Simulation summary

InGa₂AlSb₄ [No. 111] by optB88-vdW -> mean atomic volume 32 Å3/atom
Zr₃N₄ [No. 166] by LDA -> ΔEf -2.2 eV per atom
ZrZn₂Si [No. 123] by PBEsol -> lowest zone-centre optic mode frequency (negative when imaginary) 121.4 cm^-1, e-ph resistivity at room temperature (I ∥ ab) 8.502 uOhm cm, phonon-induced electrical resistivity in the c direction at room temperature 12.19 uOhm cm, e-ph coupling constant 0.270, 300 K electron mean free path 14.42 nm
MgHfPd [P4/nmm] by HSEsol -> mean atomic volume 18 Å3/atom